First-principles data

Compound & Space group & System & Theory & Seebeck coefficient at 900 K (doping 1e+18 per cm³) [μV/K] & Seebeck coefficient at 900 K (doping 1e+19 per cm³) [μV/K] & Seebeck coefficient at 900 K (doping 1e+20 per cm³) [μV/K] & Seebeck coefficient at 900 K (doping 1e+21 per cm³) [μV/K] \\
\hline
barium neodymium niobate & Fm$\bar{3}$m, #225 & hole carriers & r²SCAN with spin–orbit coupling & 892 & 694 & 496 & 299 \\
Ag2BiScS4 & P2/m & holes & HSE06 with spin–orbit coupling & 635 & 442 & 265 & 111 \\